Within PBE, the Sb_Pb defect in trigonal PbSi₅ (P3m1, no. 156) (1-in-4 replacement) is found to have a density of states within about 0.4 eV of the Fermi level of 0.178 states/eV per atom. Within BLYP, Ti substituting for Y in YF3 (Pnma) (25% Ti) is found to have a net spin moment of the cell of 1 μB and a largest spin moment on one atom of 0.914 μB. A two-dimensional crystal of monoclinic Sn₂SSe₃ (Pm, no. 6) (number of layers: 1) was studied in PBE+D3(BJ), where its theoretical band gap equals 0.79 eV. Within GFN1-xTB (tight binding), monoclinic In₃GaN₃As (Cm, no. 8) is found to have a volume of 18.0 Å³/atom. Within PBEsol, the (010) surface of monoclinic HfMoAs₄ (Cm, no. 8) (10.1-Å-thick slab) is found to have a surface energy of 1.65 J/m2. A sheet of MoSSe (P63mc) (3 layers) was studied in HSE06@PBE, where its theoretical smallest direct gap equals 1.054 eV. Within PBE+D3(BJ), the Seᵢ (q = 0) defect in 2H-molybdenum diselenide (24-atom supercell, Se-rich conditions) is found to have a formation energy of 3.94 eV. The V_Ga (q = 0) defect in rhombohedral AlGaN₂ (R3̄m, no. 166) (28 atoms/cell) was studied in WC (remark: doubtful: the moment doesn't fit the electron count, so bands are partly filled on this k-mesh), where its net spin moment of the cell equals 0.584 μB and its largest spin moment on one atom equals 0.036 μB. The (001) surface of orthorhombic GaAl₂ (Immm, no. 71) (13.0-Å-thick slab) was studied in PET-OMAD-S (machine-learned potential), where its surface energy equals 1.03 J/m2. Within PBE, the (101) surface of tetragonal Ir₂Cu (I4/mcm, no. 140) (7.1-Å-thick slab) (remark: doubtful: it includes the strain energy of another functional's geometry) is found to have a surface energy of 0.99 J/m2. Within PBE, the (001) surface of monoclinic LuNbO₄ (lutetium niobate) (P2/c, no. 13) (5.2-Å-thick slab) is found to have a mean distance to the nearest neighbour of 1.921 Å, a distance between the film's outermost nuclei of 4.522 Å and a shortest distance between two atoms of 1.842 Å. Within PBEsol, the (101̄0) surface of wurtzite zinc oxide (P6₃mc, no. 186) (14.0-Å-thick slab) is found to have an electron affinity of 5.03 eV. Experiment gives it an electron affinity of 4.6 eV (single crystal, (10-10) face, sputtered and annealed, extrapolated to time zero after annealing, ARUPS). A two-dimensional crystal of monoclinic Mo₂S₃Se (C2/m, no. 12) (number of layers: 1) was studied in PBE+D3(BJ), where its mean distance to the nearest neighbour equals 2.421 Å, its height between the outermost atoms equals 3.294 Å, its lattice constant a equals 3.184 Å and its lattice constant b equals 5.510 Å. The Mo_Ti (q = 0) defect in cubic TiMoNi₄ (F4̄3m, no. 216) (24 atoms/cell) was studied in PBEsol, where its mean outward shift of the defect site's first shell of neighbours equals -0.014 Å and its largest shift of a host atom equals 0.131 Å. Within r2SCAN, the As_S defect in zincblende zinc sulfide (F4̄3m, no. 216) (1-in-16 replacement) is found to have a theoretical widest gap near the Fermi level of 2.343 eV and a theoretical gap between filled and empty levels of 0.000 eV. When undoped ZnS (sphalerite, F-43m) is measured, the band gap is 3.6 eV. Bi substituting for Sn in Si4Ge3Sn (R3m) (1 in 4) was studied in PET-OMAD-S (machine-learned potential), where its substitution energy equals 0.88 eV.